compound	system	theory	remark	result
(-111) facet of monoclinic HfO$_{2}$ bearing 2.3 terminal and 6.9 bridging chlorine atoms per square nanometer	reaction Mo(CO)6 → Mo(CO)5* + CO, 1.31 nm² periodic slab model	rev-vdW-DF2//r2SCAN+rVV10	r2SCAN+rVV10 missed its lab check on barriers; includes the strain of a crowded layer	activation barrier relative to the adsorbed state 1.47 eV; E$_{TS}$ relative to the separated reactants 1.08 eV
clean TiN(100) surface	reaction C6H4N3* + H2 → benzotriazole + H* at a full inhibitor layer of benzotriazole (bound by benzotriazole → C6H4N3* + ½ H2; 5.0 per nm²), 1.78 nm² periodic slab model	RPBE//r2SCAN+rVV10	r2SCAN+rVV10 missed its lab check on layers' densities and losses	activation barrier relative to the adsorbed state 0.42 eV; E$_{TS}$ relative to the separated reactants 0.65 eV; E(adsorbed products) − E(separated reactants) 0.28 eV; reaction energy from the separated reactants to the separated products -1.36 eV; energy required to desorb the gaseous product -1.64 eV